a mean-field microkinetic model on optB88-vdW//rev-vdW-DF2 (worse than guessing on published processes) predicts that thermal ALD of Mo on Mo(110) from MoH2Cp2, then HCHO (doses: 10 Pa for 2 s then 100 Pa for 10 s, with 5 s purges) (remark: this model missed its lab check; the model has no sink for the precursor's carbon, so any that stays limits growth; saturation is unsure, as dense layers rebuild the surface; no growth of Mo, with solid C favoured; that may be false, as this functional puts deposition too far uphill) has a net Mo growth per cycle at 100 °C of 0.00 atoms/nm², a net Mo growth per cycle at 200 °C of 0.00 atoms/nm² and a net Mo growth per cycle at 300 °C of 0.00 atoms/nm².